| Compound | Space group | System | Theory | Result |
|---|---|---|---|---|
| TaAgS$_2$(10-10) slab | P6$_3$/mmc | film thickness 5.7 Å | r2SCAN | E$_{surf}$ 1.05 J/m² |
| CaLa$_5$Au$_6$ | Immm | - | HSE06 | computed energy gap 0.00 eV |